We ran r²SCAN+rVV10 on a neutral vacancy on the O sublattice in HgMnO3 (space group R-3, No. 148) (40-atom cell, chemical potentials of the pure elements) and found that its formation energy is 2.29 eV.
We ran LDA on an Al-for-Mn substitution in Heusler Co2MnGa (space group Fm-3m, No. 225) (substituted fraction x = 1/8) and found that its density of states within about 0.4 eV of the Fermi level is 0.720 states/eV per atom, its spin polarisation near the Fermi level is 56.82 %, its net spin moment of the cell is 28.61 μB and its largest spin moment on one atom is 2.584 μB.